First-principles data

| Compound | Symmetry | Case | Method | Remark | Result |
|---|---|---|---|---|---|
| vacant O site in amorphous In–Ga–Zn oxide (In:Ga:Zn = 1:1:2) | - | - | r2SCAN | a learned potential made the glass; not checked against measurements | σ(E_m) for long-range migration from the deepest site, over samples, q = +2 0.13 eV |
| HZO | Pc | rhodium at the hafnium position, polar orthorhombic phase, Hf and Zr in alternate (001) planes, charge 0, spin 1/2, about C1 symmetry, nucleus: O with 1 Rh at 1.94 Å and 2 Zr at 2.06 to 2.21 Å, 1.94 Å from the atom with the most spin | HSE06 | - | ¹⁷O principal hyperfine coupling constant (smallest in magnitude) -2.26 MHz; principal component of A(¹⁷O) with the second-largest magnitude 3.44 MHz; largest-magnitude principal value of the ¹⁷O hyperfine tensor -40.9 MHz; core contribution to the ¹⁷O Fermi contact term 8.42 MHz |
| the reaction CHCHC* → CHC* + CH* on Al-terminated Ni2Al3(10-11) | - | - | RPBE//rev-vdW-DF2 | a much lower path may exist | activation barrier relative to the adsorbed reactant 1.61 eV |
| C on Si's site near the interface of nitrided SiO2 on the polar faces of 4H-SiC | - | 1.1 Å into the 4H-SiC from interface 2, the C face, (000-1), of 4H-SiC against nitrided SiO2, at a site bonded to 2 C + 2 N, Fermi level at the VBM of 4H-SiC, against graphite and Si | r2SCAN | one site in one model; its depth differs with its charge; not checked against measurements | E^f (q = -4) 15.27 eV |
| adsorbed Pd monomer at a type-B step (triangular microfacet) on Al(111) | - | - | RPBE | the same calculation in r2SCAN+rVV10 missed its lab check on barriers; the adatom is metastable, as it's lower once it enters or rearranges the surface | activation energy for adatom hopping on the upper terrace 0.051 eV; energy barrier for hops parallel to the step, at its lower edge 0.535 eV; step-descent barrier by hopping, from the upper step edge 0.532 eV; E_ES (hopping), descent saddle relative to terrace saddle 0.401 eV; step-edge exchange barrier for downward transport, referenced to the adatom at the upper edge 0.073 eV; E_ES (exchange), descent saddle relative to terrace saddle -0.059 eV |
| monoclinic zirconia | P2₁/c | zinc at the zirconium position, μ_tot(q = +2) = 2 μB, μ_tot(q = +1) = 1 μB | r2SCAN | the same atoms are lower as another defect; one charge is never the lowest (negative U); the host itself traps this carrier about as well; this method missed its lab check | (+1/+2) defect level above the top of the valence band 0.03 eV; (+1/+2) defect level below the bottom of the conduction band 4.13 eV |
| vacuum-separated HfO₂ (001) slab containing 6 cation planes and constructed from the antipolar orthorhombic structure (space group Pbca) | - | Miller indices based on a 10.0 × 5.2 × 5.0 Å unit cell, unpassivated, 2 La_Hf + 1 V_O per 52 Å² cell, La in the first subsurface cation layer | r2SCAN on r2SCAN+rVV10 geometries | the same calculation in r2SCAN+rVV10 missed its lab check; includes a lasting rearrangement of the host | segregation energy relative to the film center (negative if favorable) -0.483 eV per La |
| LiF(100) | - | ligand transfer F* + SiCl(CH3)3 → Cl* + SiF(CH3)3, which hands Cl to a top Li atom (originally bonded to 5 F), surface area of 1.18 nm² per cell | r2SCAN+rVV10 | - | r(Cl-Li) at the TS, bond formed 2.32 angstrom; r(Si-F) at the TS, bond formed 1.90 angstrom; r(Si-Cl) at the TS, bond broken 2.35 angstrom; r(F-Li) at the TS, bond broken 2.38 angstrom; lower bound on the imaginary frequency of the transition state 98 cm^-1 |
| 3C-silicon carbide | - | interstitial manganese atom, charge state +1, free-carrier scattering neglected, defect concentration 1 × 10²⁰ cm⁻³ | HSE06 (partly with r2SCAN force constants) + T-matrix and Boltzmann transport | the same calculation in r2SCAN missed its lab check on dopants that give free carriers; the defect's scattering is probably a little low; may not be converged in the phonon mesh | phonon thermal conductivity degradation (T = 300 K) 50 %; added lattice thermal resistivity Δ(1/κ_L) at 300 K 1.8 m K/kW |
| missing O atom near the interface of an Al₂O₃ film on GaN(0001) | - | 2.9 Å into the amorphous Al2O3 from interface 2, the N face, (000-1), of GaN against Al2O3, total charge +1, reaction: H in the O vacancy → the vacancy + H on a nearby anion | r2SCAN + transition-state theory with a kT/h prefactor | one path at one site in one model; not checked against measurements | log10 of the zero-point-energy-corrected forward reaction frequency in Hz (s⁻¹) at 125 °C -16.0; log10 of the zero-point-energy-corrected forward reaction frequency in Hz (s⁻¹) at 400 °C -4.0 |
| wurtzite ZnO | P63mc | interstitial C, charge +1, 1 unpaired electron, no free-carrier scattering, averaged over directions | PBEsol (partly with r2SCAN force constants) + T-matrix and Boltzmann transport | the same calculation in r2SCAN missed its lab check on dopants that give free carriers; the defect's scattering is probably a little low; leaves out scattering by the defect's spin or reorientation; from a small supercell, whose images affect the defect strongly; rough, as an atom is too loosely held to be harmonic | 300 K lattice thermal conductivity at a defect density of 1E17 cm-3 46.3 W/(m K); lattice thermal conductivity κ_L (300 K, 1e18 defects/cm³) 46.0 W/(m K); lattice thermal conductivity κ_l (300 K, 1e19 defects/cm³) 42.8 W/(m K); lattice thermal conductivity at 300 K for a defect concentration of 1 × 10²⁰ cm⁻³ 29.5 W/(m K); κ_ph (T = 300 K, n_def = 1 × 10²¹ cm⁻³) 12.4 W/(m K) |
| reaction Mo((CH3)3CN)2Cl2* → Mo((CH3)3CN)2Cl* + Cl* on Mo(110) precovered with 2.3 (CH3)3CN per nm² | - | in-plane cell area 1.75 nm² | r2SCAN+rVV10//rev-vdW-DF2 | the same calculation in rev-vdW-DF2 missed its lab check on clean surfaces' barriers; the saddle has no imaginary mode on a rigid slab; the clean surface's value is doubtful | transition-state destabilization relative to the clean surface, both energies referenced to the gas (positive = less stable) 2.15 eV |
| amorphous InGaO_x (In/Ga = 1/5) | - | O atom (bonded to 4 Ga; 2.56 Å from the defect) at interstitial H (charge +1; as a hydroxyl; nearest metals Ga at 2.3 Å, Ga at 2.5 Å, Ga at 2.5 Å, Ga at 2.7 Å and Ga at 3.2 Å) | r2SCAN | not checked against measurements; a learned potential made the glass; without the cell's charged background, about 0.2 eV higher per unit of positive charge; with the core hole its sign may differ | O 1s binding energy shift without final-state effects, relative to the O average in the defect-free film 0.07 eV; initial-state ΔBE(O 1s) vs. the same atom without the defect 0.05 eV |
| α-alumina | - | carbon–vacancy defect pair (C_{Al}–Vac_{O}), spin state with total moment 0 μB for defect charge +1 and 1 μB for defect charge 0, metastable form of the defect at charge +1 | HSE06 | it has rearranged away from the named sites; one charge is never the lowest (negative U) | (0/+1) defect level above the top of the valence band 3.98 eV; (0/+1) defect level below the bottom of the conduction band 4.14 eV |
| La/V co-doped orthorhombic Pbcn HfO₂ with 3.12% La and 3.12% V on the cation sites | - | zero external stress, random alloy modelled by one Hf₃₀LaVO₆₄ SQS | LDA | not checked against measurements | shortest edge length of the pseudo-cubic unit cell 4.918 angstrom; intermediate pseudocubic lattice constant 5.122 angstrom; longest pseudocubic axis 5.582 angstrom |
| C monomer on Ru(10-10) | - | - | transition-state theory on r2SCAN+rVV10 with PBEsol's prefactor | this method missed its lab check on barriers; the slab's magnetism may be an artefact | single-path hopping rate in the most favourable direction at 25 °C 4.0 s⁻¹; single-path hopping rate in the most favourable direction at 100 °C 1200 s⁻¹; single-path hopping rate in the most favourable direction at 250 °C 760000 s⁻¹; single-path hopping rate in the most favourable direction at 400 °C 2.7e+07 s⁻¹ |
| MgO | Fm-3m | Au migration by the interstitial mechanism, path: the lowest for long-range travel, charge -1 | PBEsol | not checked against measurements | E_mig 0.91 eV |
| (101) surface of α-cristobalite SiO₂ with 4.9 Q³ silanols/nm² | - | band of the rock of CH3 bonded to O (6 modes per cell) at the reacting site before the step O-Hf(OMe)3* + H2S → O-Hf(OMe)2(SH)* + MeOH (earlier: Hf(OMe)4 monomer binds at O-H and loses OMe as MeOH), in-plane cell area of 1.6 nm² | r2SCAN+rVV10 | such values missed their lab check in r2SCAN+rVV10 | harmonic band position averaged over modes with intensities as weights 1180 cm^-1; harmonic frequency ω of the deuterated analog (D for H) 913 cm^-1 |
| InP (F-43m) with Ca on 1.56% of the In sites (3.1×10²⁰ cm⁻³) | - | periodic array of neutral dopants, at the undoped r2SCAN+rVV10 lattice, no spin-orbit coupling | TASK on r2SCAN geometries | not checked against measurements | number of free holes per dopant atom 1 |
| the second intermediate in the aqueous cleavage of the Si-N bond of Si(OSiH3)(NH2)2-NHSiH3 (a cluster model of silicon oxynitride) by H2PO4⁻ | - | 3 further explicit waters, etchant at 1 mol/L, associative path; at this point: adduct | B3LYP-D4/C-PCM | - | length of the Si–N bond to the leaving group 1.974 angstrom |
| β-Si₃N₄(0001) terminated with 6.0 NH₂/nm² and 6.0 NH/nm² | - | etch step (*N)2(*NH)Si(NH2) + HCl(g) + H2O(g) → (*N)2(*NH)SiCl + H2O(g) + NH3(g) (HCl replacing NH2, with H2O as the proton's relay), surface area of 1.50 nm² per cell | transition-state theory on rev-vdW-DF2//r2SCAN+rVV10 | r2SCAN+rVV10 missed its lab check on barriers; a higher saddle may lie on the way; the saddle covers only a later part of the step | log10 k (k in s⁻¹) at 25 °C, starting from the adsorbed state -19.3; log10 k (k in s⁻¹) at 250 °C, starting from the adsorbed state -5.1; log10 k (k in s⁻¹) at 600 °C, starting from the adsorbed state 2.6 |
| reaction intermediate of Si–O bond hydrolysis by water in SiH₂(GeH₃)-OH, a molecular cluster representing SiGe, in aqueous solution | - | 3 further explicit waters, in pure water, associative path; at this point: adduct | ωB97M-V/SMD//B3LYP-D4 | - | Wiberg index of the scissile Si–O bond to the leaving group 0.64; IAO charge on the central Si atom 1.08 e; partial charge on the leaving oxygen from intrinsic atomic orbital analysis -0.84 e |
| H diffusion along the coincidence interface of Rh(111) with TiN(001) | - | 16:11 supercell match, relative rotation 4.3°, with the strain (2.4% and -0.8%) applied to TiN | r2SCAN | this method missed its lab check; an idealized interface | energy of the segregated solute minus that at its most stable site in bulk Rh -0.24 eV |
| amorphous InZnO_x (In/Zn = 1/3) | - | O atom (bonded to 1 In and 3 Zn; 3.19 Å from the defect) at an O vacancy (charge +2; the missing O was bonded to 1 In and 3 Zn; nearest metals Zn at 2.3 Å, Zn at 2.3 Å, Zn at 2.5 Å, In at 2.5 Å and Zn at 3.1 Å) | HSE06 on r2SCAN geometries | such values missed their lab check; a learned potential made the glass; includes a lasting rearrangement of the glass | NQCC C_Q for ¹⁷O -3.75 MHz |
| zirconium disilicide | Cmcm | nitrogen displaced off-center from the silicon lattice site, 4c silicon site, first neighbor another silicon atom 2.60 Å away | PBEsol | not checked against measurements | E_f − E_f,min for N sites, Zr-rich limit bounded by zero native defect formation energy 0.81 eV; E_f − E_f,min for N sites, Si-rich limit bounded by zero native defect formation energy 3.19 eV |
| GeO₂ on (001)-oriented Ge | - | Ge atom (bonded to 4 O at 1.72 to 1.74 Å; 4.9 Å into the amorphous GeO2 from the interface) in a stack | HSE06 ΔSCF | atoms' shifts narrowly missed their lab check; one small model of the interface; includes this model's interface dipole | core-level shift (CLS) of Ge 2p from its mean binding energy at interior sites of the germanium layer 2.23 eV |
| the 180° domain wall on (010) in polar orthorhombic (Pca21) HfO2 | - | with the tetragonal pattern kept and the polar layers shifted by half a cell, strained across the polar axis by +1.5% along a and 0% along b | HSE06 on r2SCAN+rVV10 geometries | not checked against measurements | calculated E_g (of a single domain, on the supercell's k-mesh) 6.11 eV; calculated E_g (with the walls, on the supercell's k-mesh) 6.07 eV; upward shift of the valence band top from its single-domain position 0.06 eV; ΔE_c relative to a single domain 0.01 eV |
| missing silicon atom near the interface of pseudomorphic Si₀.₅Ge₀.₅ on Si(001) | - | site with 4 bonded Si neighbours, 2.0 Å into Si from interface 1 | HSE06 | one site in one model; one charge is only metastable; a nearby site is lower; a lower state of another sort isn't counted; this method missed its lab check | thermodynamic charge transition level ε(+2/+1) referenced to the Si₀.₅Ge₀.₅ valence band maximum -0.41 eV; E_CBM(Si₀.₅Ge₀.₅) − ε(+2/+1) 1.14 eV; E_c − E(+2/+1), Si 1.02 eV; thermodynamic charge transition level ε(+2/0) referenced to the Si₀.₅Ge₀.₅ valence band maximum -0.42 eV; E_CBM(Si₀.₅Ge₀.₅) − ε(+2/0) 1.15 eV |
| amorphous In-Ga oxide (In:Ga = 1:1) | - | O atom (neighbours Ga at 1.87 Å (which has 4 O), Ga at 1.97 Å (4 O), In at 2.29 Å (5 O), In at 2.54 Å (6 O); 3.96 Å from the defect) at an O vacancy holding one H (charge 0; as H on metal; the missing O was bonded to 3 In and 1 Ga; nearest metals Ga at 1.7 Å, In at 2.2 Å, In at 2.7 Å, In at 2.8 Å and Ga at 3.5 Å) | HSE06 on r2SCAN geometries | a learned potential made the glass; this form is never the stable one in HSE06 | atomic s spin population ρ_s in the PAW sphere 0.009 electrons; n_p↑ − n_p↓ within the atomic PAW sphere 0.063 electrons |
| the aqueous reaction NH2OH + H16OSi10 (SMILES O[SiH]1[SiH]2[SiH2][SiH]3[SiH2][SiH]([SiH2]2)[SiH2][SiH]1[SiH2]3) → H19NO2Si10 (SMILES NO[SiH](O)[SiH]1[SiH2][SiH]2[SiH2][SiH2][SiH2][SiH]([SiH2]2)[SiH2]1) | - | undissociated molecules at 1 mol/L in pure water, no explicit solvent | ωB97M-V/C-PCM//B3LYP-D4 | checked against only a few measurements | change in Gibbs energy on reaction at 25 °C -49.5 kJ/mol |
| silicon carbodiimide nitride | Aea2 | silver at the silicon position | DD-RSH-CAM | - | PL FWHM (300 K, hole capture, initial charge -3) 0.67 eV |
| amorphous InGaO_x (In/Ga = 1/2) | - | O atom (bonded to 1 In and 2 Ga at 1.86 to 2.06 Å), no defects, quench #6 | r2SCAN with semicore states | such values missed their lab check; a learned potential made the glass | NQCC C_Q for ¹⁷O 5.34 MHz |